Computed values

Calculations on a single Cl adatom on Pd(111) with DFT-PBEsol (remark: the same calculation in r2SCAN+rVV10 missed its lab check on barriers) yield a hopping diffusion barrier in the easiest direction of 0.215 eV.
With r2SCAN+rVV10, we obtain for a single O adatom on the Mg(0001) surface (remark: this method missed its lab check on barriers) a hopping diffusion barrier in the easiest direction of 0.898 eV.
Calculations on a single Cu adatom on the Ag(100) surface with r2SCAN+rVV10 (remark: this method missed its lab check on barriers) yield a hopping diffusion barrier in the easiest direction of 0.720 eV and a barrier for exchange with a surface atom of 0.508 eV.
With r2SCAN+rVV10, we obtain for an isolated Mn adatom on Cu(100) under 3% biaxial compressive strain (remark: not checked against measurements) a hopping diffusion barrier in the easiest direction of 0.386 eV.
With RPBE, we obtain for a single Al adatom on the Nb(100) surface (remark: the same calculation in r2SCAN+rVV10 missed its lab check on barriers) a hopping diffusion barrier in the easiest direction of 1.125 eV and a barrier for exchange with a surface atom of 1.272 eV.
With r2SCAN+rVV10, we obtain for a single Ir adatom on Au(111) under 1.5% of biaxial compression (remark: not checked against measurements; functionals disagree on its spin) a hopping diffusion barrier in the easiest direction of 0.093 eV and a barrier for exchange with a surface atom of 0.636 eV.
Calculations on a lone chlorine adatom on monolayer WS₂ with r2SCAN+rVV10 (remark: this method missed its lab check on barriers) yield a hopping diffusion barrier in the easiest direction of 0.226 eV.
With r2SCAN+rVV10, we obtain for a single P adatom on the Mo(211) surface (remark: this method missed its lab check on barriers; the slab's magnetism may be an artefact) a hopping diffusion barrier in the easiest direction of 0.625 eV and a hopping diffusion barrier in the second easiest direction of 1.345 eV.